tetragonal Nb$_{4}$TaW$_{4}$ (1 1 0) surface [I4/mmm, no. 139]; r²SCAN; surface energy 2.67 J/m²
SrGeTeO6 [P312], (2-1-12) surface; r²SCAN; ionization potential 6.66 eV